Simulation summary

formula	symmetry	case	method	result
TaIrAuNi intermetallic	I-4m2, tetragonal	-	HSE06	softest optical mode frequency at q = 0 (negative if unstable) 98.03 cm-1
Hg2Zn2STe3	Pm, monoclinic	-	Stillinger-Weber (force field)	cell volume per atom 28.3 Å3/atom
Rb2RuClBr5	I4mm, tetragonal	fixed Cs2RuClBr5 cell	PBEsol+DMFT	largest paramagnetic-state d-shell local moment at long times 1.749 μ_B; largest equal-time local magnetic moment of any d shell 2.141 μ_B
titanium tin selenide TiSn2Se6	P-31m, trigonal	fixed TiSn2S6 cell	PBEsol+DMFT	largest paramagnetic-state d-shell local moment at long times 0.048 μ_B; largest equal-time local magnetic moment of any d shell 1.435 μ_B; m*/m_band 1.063